Calculated properties

When the (0 1 0) In₂AlAs₂Sb surface in Imm2 (slab thickness = 8.7 Å) is calculated with HSE06, the electron affinity is 3.7 eV.
We ran PBE on the (0 0 1) InI surface in Cmcm (slab thickness = 4.7 Å) and found that its electron affinity is 3.3 eV.
When Sb4Se2STe3 in C2/m is calculated with SevenNet-l3i5 (machine-learned potential), the bulk modulus is 13 GPa.
In experiments on SiO2 (phase not stated), the mean surface energy is 0.307 J/m² (silica). We ran WC on the (1 1 0) facet of stishovite (SiO₂) in P4₂/mnm (slab thickness = 8.9 Å) (remark: doubtful: it includes the strain energy of another functional's geometry) and found that its surface energy is 1.4 J/m2.
When the (1 1 0) NaCl-type LiI surface (slab thickness = 8.4 Å) is calculated with RPBE (remark: doubtful: it includes the strain energy of another functional's geometry), the surface energy is 0.1 J/m2.
When Sr₂ZrSnO₆ in P4/mbm is calculated with vdW-DF-cx, the electron effective mass is 0.37 m_e.
We ran rev-vdW-DF2 on NbWS2Se2 in Pm and found that its formation energy is -0.9 eV/atom.
When Mg₃Cu₃As₄ in P4̄3m is calculated with PBE, the density of states within about 0.4 eV of the Fermi level is 0.464 states/eV per atom.
We ran PET-MAD-S 1.6+D3(BJ) (machine-learned potential) on SrCa₂F₆ in Immm (remark: without LO-TO splitting) and found that its highest zone-center phonon is 368 cm-1.
Experimentally, BaCl2 (Pnma) has a formation enthalpy of -855 kJ/mol (298 K). We ran PET-MAD-S 1.6 (machine-learned potential) on cubic BaCl₂ and found that its formation energy is -3.0 eV/atom.
When the (1 1 0) YScN₂ surface in P4/mmm (slab thickness = 14.2 Å) is calculated with PBE, the surface energy is 0.9 J/m2.
When K₅Cl₄I in C2/m is calculated with PBEsol, the calculated widest gap near the Fermi level is 3.533 eV and the calculated gap between filled and empty levels is 3.533 eV.
When the (101̄0) facet of stumpflite (PtSb) (slab thickness = 3.7 Å) is calculated with PBE, the mean distance to the nearest neighbour is 2.720 Å, the distance between the film's outermost nuclei is 2.014 Å and the shortest distance between two atoms is 2.720 Å.
When Nb₄AsP₃ in Cm is calculated with r²SCAN, the lattice constant a is 12.01 Å, the lattice constant b is 3.352 Å, the lattice constant c is 6.763 Å, the density is 6.859 g/cm³, the mean distance to the nearest neighbour is 2.548 Å and the β of the conventional cell is 106.3 °.
When BaCuNiAs₂ in I4̄m2 is calculated with LDA (remark: doubtful: it includes the strain energy of another functional's geometry), the formation energy is -0.6 eV/atom.
When a two-dimensional crystal of GeSb₂Se₄ in R3m (1 layer thick) is calculated with rev-vdW-DF2, the mean distance to the nearest neighbour is 2.784 Å, the height between the outermost atoms is 10.53 Å and the lattice constant a is 3.988 Å.